Crystal, Symmetry, System, Method, Remark, Result
CaB2C2, "I4/mcm, tetragonal", -, r2SCAN+rVV10, -, lattice thermal conductivity in its best direction at 300 K by the Boltzmann equation in r2SCAN 46.66 W/(m K)
aluminum arsenide, -, -, r²SCAN, -, lattice thermal conductivity in its best direction at 300 K by the Boltzmann equation in r2SCAN 101.92 W/(m K)
BiGeTe3, "P-31m, trigonal", -, r2SCAN+rVV10, -, lattice thermal conductivity in its best direction at 300 K by the Boltzmann equation in r2SCAN 2.53 W/(m K)
YSb3Te6, P21/m, -, r2SCAN+rVV10, -, lattice thermal conductivity in its best direction at 300 K by the Boltzmann equation in r2SCAN 1.46 W/(m K)
AgCd2AlS4, I-4, -, r²SCAN, -, lattice thermal conductivity in its best direction at 300 K by the Boltzmann equation in r2SCAN 1.84 W/(m K)
Cs2Zn3S4, Ibam, -, r²SCAN, -, lattice thermal conductivity in its best direction at 300 K by the Boltzmann equation in r2SCAN 1.92 W/(m K)
Y3AuO, Pnma, temperature: 300, r2SCAN+rVV10, "without scattering by electrons; metallic, and in good metals electrons carry most of the heat; the lattice part leaves out scattering by electrons, so may be too high", lattice thermal conductivity in its best direction at 300 K by the Boltzmann equation in r2SCAN 3.23 W/(m K); mean lattice thermal conductivity with one isotope of each element at 300 K by the Boltzmann equation in r2SCAN 2.91 W/(m K); lattice thermal conductivity along a at 300 K by the Boltzmann equation in r2SCAN 3.23 W/(m K); lattice thermal conductivity along b at 300 K by the Boltzmann equation in r2SCAN 2.56 W/(m K); lattice thermal conductivity along c at 300 K by the Boltzmann equation in r2SCAN 2.95 W/(m K)
LaCa2KF8, "P4/mmm, tetragonal", temperature: 300, r²SCAN, -, lattice thermal conductivity in its best direction at 300 K by the Boltzmann equation in r2SCAN 3.08 W/(m K); mean lattice thermal conductivity with one isotope of each element at 300 K by the Boltzmann equation in r2SCAN 3.08 W/(m K); share of the heat-carrying phonons' scattering that is by four-phonon collisions at 300 K by the Boltzmann equation in r2SCAN 10.9 %; free path beyond which half of the heat is carried at 300 K by the Boltzmann equation in r2SCAN 13.7 nm; lattice thermal conductivity along a at 300 K by the Boltzmann equation in r2SCAN 3.08 W/(m K); lattice thermal conductivity along b at 300 K by the Boltzmann equation in r2SCAN 3.08 W/(m K)
PbAs2O6, "P-31m, trigonal", -, r²SCAN, -, lattice thermal conductivity in its best direction at 300 K by the Boltzmann equation in r2SCAN 10.36 W/(m K)
Al2SiSe, "I-42d, tetragonal", -, r²SCAN, -, lattice thermal conductivity in its best direction at 300 K by the Boltzmann equation in r2SCAN 18.38 W/(m K)
magnesium orthotellurate, "R-3, rhombohedral", -, r²SCAN, -, lattice thermal conductivity in its best direction at 300 K by the Boltzmann equation in r2SCAN 8.34 W/(m K)
monoclinic indium niobate, -, -, r²SCAN, -, lattice thermal conductivity in its best direction at 300 K by the Boltzmann equation in r2SCAN 12.30 W/(m K)